## Cu₄GeSn (Cmcm)
r²SCAN results
width of hyperbolic range: 0.00 eV
mean interband ε2 from 800 to 2500 nm: 53

## Ni₄Y₁₁Zn₉ (Cmmm)
r²SCAN results
states at the Fermi level: 0.69 per eV per atom

## CaSnZn (Pnma)
r²SCAN results
absorption of a small sphere in water (400 to 700 nm): 10 μm²/μm³
absorption of a small sphere in water (700 to 1350 nm): 2.9 μm²/μm³

## AgAu₃Ca (Cmcm)
r²SCAN results
mean interband ε2 from 800 to 2500 nm: 42